Simulation summary

Within GGA-PBE, a free-standing 2D crystal of Bi2Se2Te is found to have an ionization energy of 5.96 eV.